DFT results

With r²SCAN+rVV10, we obtain for one H2 molecule in amorphous WO3 (remark: not checked against measurements; a learned potential made the glass; its cells are open ones, with large voids; in some cells a lower path may be missing, or the top is approximate, as no saddle converged) a barrier to permeation (highest point of the easiest path through the glass, relative to the free gas, median over 3 cells) of -0.05 eV and a barrier to permeation with zero-point energy (highest point of the easiest path through the glass, relative to the free gas, median over 3 cells) of -0.02 eV.
Calculations on an ordered monolayer of the carboxylic acid C7HF5O2 (R-COOH → RCOO* + H*, R = pentafluorophenyl, H* on a surface anion) on bare monoclinic HfO2(-111) (3.44 molecules per nm², 3 per cell) with r²SCAN+rVV10 on rev-vdW-DF2 geometries (remark: not checked against measurements) yield a reaction energy per molecule (from the uncoated surface and the gas, negative if favourable) of -3.13 eV.